| Formula | Space group | System | Method | Remark | Result |
|---|---|---|---|---|---|
| cubic Cu6Al2B | Fm-3m | - | rev-vdW-DF2 | doubtful: it includes the strain energy of another functional's geometry | formation energy 0.06 eV/atom |
| monoclinic Ca2TaO3 | C2/m | - | MACE-MPA-0 (machine-learned potential) | - | volume 12.7 Å³/atom |
| tetragonal CoV | P4/mmm | - | PBEsol | - | volume 11.3 Å³/atom |
| rhombohedral In7P3As3Sb | R3m | - | GFN1-xTB (tight binding) | - | volume 28.2 Å³/atom |
| tetragonal TaNiRhZn | I-4m2 | - | HSE06 | - | density of states within about 0.2 eV of the Fermi level 0.092 states/eV per atom |
| orthorhombic In4BSb5 | Imm2 | - | PBEsol | - | formation energy 0.12 eV/atom |
| monoclinic BiSb3Te6 | Cm | - | r²SCAN+D3(BJ) | - | mean distance from Bi to its 6 nearest neighbours 3.147 Å; mean distance from Sb to its 6 nearest neighbours 3.098 Å |
| KNaSn2Cl6 | R3 | - | PBEsol | - | bulk modulus 13 GPa |
| Pb2SiS4 | P21/m | - | DSH | - | computed smallest direct gap 2.907 eV |
| monoclinic RbFeSe2 | C2/c | (010) plane strained biaxially by +1.6% | r²SCAN | - | volume 31.0 Å³/atom |
| tetragonal PtAg2Cu4 | I4/mmm | - | vdW-DF-cx | - | volume 15.1 Å³/atom |
| trigonal CaLaIr | P3m1 | - | PET-MAD-S 1.6 (machine-learned potential) | - | elastic constant C44 7.34 GPa; Poisson's ratio (Hill average) 0.326; longitudinal speed of sound in a polycrystal 2.528 km/s; transverse speed of sound in a polycrystal 1.283 km/s; elastic Debye temperature 132.9 K |
| GaAl2NP2 | Imm2 | - | vdW-DF2 | - | formation energy -0.73 eV/atom |
| rhombohedral ordered HfSi1.5Ge2.5 | R3m | - | PBEsol | doubtful: the gap is so narrow that the bands may be crossed or inverted | computed smallest direct gap 0.139 eV |
| rhombohedral barium fluorogermanate (BaGeF6) | R-3m | - | DSH | - | computed band gap 12.35 eV |
| tetragonal TaFePtPd | I-4m2 | +2% biaxial strain parallel to (001), zero out-of-plane strain | PBEsol | - | density of states within about 0.2 eV of the Fermi level 1.136 states/eV per atom; mean Fermi velocity 2.407 10⁵ m/s; spin polarisation near the Fermi level -68.62 %; largest spin moment on one atom 2.130 μB; energy relative to the unstrained cell 18.24 meV/atom; mean in-plane stress, positive in tension 9.660 GPa |
| rhombohedral MgZn3Ge2O8 | R-3m | - | PBEsol | - | hole mass (harmonic mean over directions) 1.210 m_e; shear modulus (Hill average) 75.57 GPa; Young's modulus (Hill average) 199.1 GPa; highest zone-centre vibration of the computed cell 730.1 cm⁻¹; energy of mixing from Mg2GeO4 and Zn2GeO4 in the Fd-3m structure -3.566 meV/atom; Poisson's ratio (Hill average) 0.318 |
| rhombohedral mercuric silicofluoride (HgSiF6) | R-3 | - | SCAN+rVV10 | - | hole mass (harmonic mean over directions) 2.630 m_e |
| tetragonal Rh4IrAl5 | P4/mmm | - | mBEEF | - | density of states within about 0.2 eV of the Fermi level 0.218 states/eV per atom |
| tetragonal W3Fe5 | P4/mmm | - | MACE-MPA-0 (machine-learned potential) | - | shear modulus (Hill average) 63.91 GPa; Young's modulus (Hill average) 173.4 GPa; elastic constant C11 243.4 GPa; elastic constant C12 200.9 GPa; elastic constant C13 176.1 GPa; elastic constant C33 226.7 GPa |
| cubic MgTiRuIr | F-43m | - | PBEsol | - | elastic constant C44 94.40 GPa; Poisson's ratio (Hill average) 0.303; longitudinal speed of sound in a polycrystal 5.499 km/s; transverse speed of sound in a polycrystal 2.922 km/s; elastic Debye temperature 400.2 K |
| orthorhombic Ta5Sn | Cmmm | - | vdW-DF3-opt1 | - | density of states within about 0.2 eV of the Fermi level 0.748 states/eV per atom |
| tetragonal Rb2Mg2PSb | P4mm | - | TPSSh | - | computed band gap 1.86 eV |
| tetragonal YIr2Sn | I4/mmm | - | HSE06 | - | computed band gap 0.00 eV |
| tetragonal ordered Sn0.5Ge0.5O | P4mm | - | HSE06 | doubtful: it includes the strain energy of another functional's geometry | energy of mixing from SnO and GeO in the P4/nmm structure 18.50 meV/atom |
| tetragonal BaCuSn3 | I4mm | - | AM05 | - | formation energy -0.43 eV/atom |
| monoclinic LaAlSeS | Pm | - | HSE06 | - | computed band gap 1.24 eV |
| monoclinic Ag3PdNi | P2/m | - | r²SCAN | doubtful | volume 15.5 Å³/atom |
| cubic ordered Mg0.75Zn0.25Se | P-43m | - | PBEsol | - | lowest optical phonon at the zone centre (negative if imaginary) 71.51 cm⁻¹; mean electronic relative permittivity 5.324; long-wavelength refractive index (mean over directions) 2.308; birefringence (extraordinary less ordinary index) 0.000 |
| cubic columbium carbide | - | under uniaxial strain of +1.5% in the [111] direction | PET-MAD-S 1.6 (machine-learned potential) | - | lowest optical phonon at the zone centre (negative if imaginary) 416.1 cm⁻¹ |
| hexagonal Li2Ba2PAs | P-6m2 | - | LDA | without LO-TO splitting | highest zone-center phonon 366 cm-1 |
| Ag4Al | Immm | at 15 GPa | PET-OMAD-S (machine-learned potential) | without LO-TO splitting | highest zone-center phonon 278 cm-1 |